scalar-relativistic r²SCAN gives the isolated neutral Ti–Ta diatomic system (lowest electronic state found, spin-unrestricted) an expectation value of S² at a separation of 0.3 Å of 0.76, an expectation value of S² at a separation of 0.35 Å of 0.76, an expectation value of S² at a separation of 0.4 Å of 0.76, an expectation value of S² at a separation of 0.45 Å of 0.76, an expectation value of S² at a separation of 0.5 Å of 0.76 and an expectation value of S² at a separation of 0.6 Å of 0.76. r²SCAN+rVV10 on rescaled rev-vdW-DF2 geometries gives Cl in-diffusion at Si-terminated NiSi₂(111) (2.0 Cl atoms/nm², from its most stable site up to 2.58 Å deep to that 2.58 to 5.16 Å deep) (remark: not checked against measurements; a host atom moved far off its site; metastable, as a structure with a displaced host atom lies over 1 eV lower; a whole plane shifted sideways, so it may depend on the slab's size) a zero-point-exclusive overall barrier height of 1.29 eV. rev-vdW-DF2 predicts that the SiCl₂N(CH₃)₂* ⟶ SiClN(CH₃)₂* + Cl* dissociation on the mixed Ru/Si-terminated (110) facet of RuSi (CsCl type) (remark: this method missed its lab check) has an activation energy from the adsorbed reactant of 0.54 eV. HSE06 + Boltzmann transport with a constant mean free path predicts that YAuSi (P6₃/mmc, #194) (r2SCAN structure) (remark: the same calculation in r2SCAN missed its lab check; the mean Hall coefficient's sign depends on the scattering that is assumed) has a weak-field ordinary Hall coefficient at 295 K with the magnetic field along the a axis of -7.05 ×10⁻¹⁰ m³/C, an ordinary weak-field Hall coefficient at 295 K with the field along the c axis (negative for electron-like carriers) of 3.84 ×10⁻¹⁰ m³/C and an orientationally averaged weak-field ordinary Hall coefficient at 295 K of -3.42 ×10⁻¹⁰ m³/C. HSE06 on r²SCAN geometries gives an O atom (neighbours Ga at 1.94 Å (which has 6 O), Ga at 1.96 Å (5 O), Ga at 1.97 Å (5 O), Zn at 2.25 Å (4 O); 3.95 Å from the defect) at interstitial H (charge -1; as H on metal; nearest metals Ga at 1.7 Å, Zn at 1.7 Å, Ga at 3.0 Å, In at 3.3 Å and Ga at 3.4 Å) in amorphous InGaZnO₄ (a-InGaZnO₄) (remark: such values missed their lab check; a learned potential made the glass; the structure isn't a minimum in HSE06; usually not the lowest form at this charge) a ¹⁷O quadrupolar coupling constant C_Q of -1.53 MHz and a ηQ of 0.54. ωB97M-V//ωB97X-D3(BJ) gives the gas-phase dissociative electron attachment e⁻ + ZrCpH2 → ZrCpH⁻ + H (remark: not checked against measurements; a ground state's spin is unsure) a thermochemical threshold at 0 K of 2.59 eV. LAK on r²SCAN geometries predicts that an O atom (bonded to 1 In, 1 Ga and 1 Zn; 3.24 Å from the defect) at an O vacancy (charge +2; the missing O was bonded to 1 In and 2 Ga; nearest metals Ga at 2.3 Å, In at 2.3 Å, Ga at 2.8 Å, Ga at 3.2 Å and Ga at 3.2 Å) in amorphous indium gallium zinc oxide with an atomic ratio of In:Ga:Zn = 1:3:2 (remark: such values missed their lab check; a learned potential made the glass) has a ¹⁷O quadrupolar coupling constant C_Q of 5.68 MHz. LAK with a full core hole on r²SCAN geometries gives an O atom (neighbours Ga at 1.91 Å (which has 5 O), In at 2.09 Å (5 O), In at 2.35 Å (6 O), In at 2.40 Å (6 O); 2.88 Å from the defect) at an O vacancy (charge +2; the missing O was bonded to 2 In and 1 Ga; nearest metals In at 2.1 Å, Ga at 2.4 Å, In at 2.8 Å, In at 3.1 Å and In at 3.5 Å) in a-In-Ga-O (cation ratio In:Ga = 3:1) (1 eV broadening, energy scale calibrated to ZnO's measured peak) (remark: such values missed their lab check; a learned potential made the glass; includes a lasting rearrangement of the glass) an energy of the 5th of 5 peaks in the oxygen K-edge X-ray absorption spectrum of 544.9 eV. transition-state theory on ωB97M-V//r²SCAN+rVV10 predicts that the reaction C4H9S* → C4H8 + S* + H* at a full inhibitor layer of butanethiol (bound by BuSH + OH* → C4H9S* + H2O; 2.7 per nm²) on amorphous TiO₂ with 4.1 OH/nm² (1.46 nm² cell) (remark: r2SCAN+rVV10 missed its lab check on layers' densities and losses; one patch of a glass that a learned potential made; other bonds change too; the loss may only thin the layer; with estimated vibrations) has a log10 of the net rate per site in s⁻¹ at 150 °C, for this reaction in the absence of competing ones of -16.1, a log10 of the net rate per site in s⁻¹ at 250 °C, for this reaction in the absence of competing ones of -10.6, a log10 of the net rate per site in s⁻¹ at 350 °C, for this reaction in the absence of competing ones of -6.8 and a log10 of the net rate per site in s⁻¹ at 450 °C, for this reaction in the absence of competing ones of -4.1. ωB97M-V//ωB97X-D3(BJ) predicts that H⁺ elimination from SiH₂(PH₃)⁺ in vacuum to yield SiH(PH₃) (remark: not checked against measurements) has a D(0 K) of 9.21 eV. rev-vdW-DF2 gives SiClCH₃ adsorbed on the Co (0001) facet a smallest bond length between Si of the adsorbate and Co of the surface of 2.23 angstrom, a smallest bond length between Cl of the adsorbate and Co of the surface of 2.47 angstrom, a C–H bond length in the adsorbate of 1.10 angstrom, a C–Si bond length in the adsorbate of 1.88 angstrom and a Si–Cl bond length in the adsorbate of 2.24 angstrom. DD-RSH-CAM predicts that Al on Hf's site in HfZrO4 (P21) (an ordered alloy) has a shortest Al–O separation, defect charge +1 of 1.82 angstrom, a magnitude of the Al displacement from its lattice site for defect charge +1 of 0.47 angstrom, a shortest Al–O separation, defect charge -1 of 1.87 angstrom and a magnitude of the Al displacement from its lattice site for defect charge -1 of 0.27 angstrom. r²SCAN predicts that a Zn atom (bonded to 4 O; 2.33 Å from the defect) at interstitial H (charge -1; as H on metal; nearest metals In at 1.8 Å, In at 2.1 Å, Zn at 2.3 Å, In at 3.2 Å and In at 3.3 Å) in amorphous indium gallium zinc oxide with an atomic ratio of In:Ga:Zn = 5:1:3 (remark: such values missed their lab check; a learned potential made the glass; usually not the lowest form at this charge; includes a lasting rearrangement of the glass) has a ⁶⁷Zn quadrupolar coupling constant C_Q of -24.0 MHz and a ηQ of 0.55. ωB97X-D3(BJ) gives gaseous GaMeF (name: fluoro(methyl)gallium) a gallium–carbon distance of 2.002 angstrom, a gallium–fluorine distance of 1.781 angstrom and a C–Ga–F angle of 113 °. PBE0-D3(BJ)//ωB97X-D3(BJ) gives the removal of NH₂ from gaseous SiH(NH₂) to leave SiH (remark: not checked against measurements) a bond dissociation energy (BDE) at 0 K of 4.40 eV. r²SCAN+rVV10 gives polar orthorhombic (Pca21) ZrO2 with N on 3.12% of the anion sites and H on 3.12% of the anion sites (stress-free, Zr32O60N2H2 cell, single domain, axis 1 the long one and 3 along the polarization as counted from fluorite) (remark: not checked against measurements) a stiffness matrix element C11 of 377 GPa, a stiffness matrix element C22 of 384 GPa, a stiffness matrix element C33 of 385 GPa, a stiffness matrix element C23 of 131 GPa, a stiffness matrix element C13 of 113 GPa and a stiffness matrix element C12 of 146 GPa.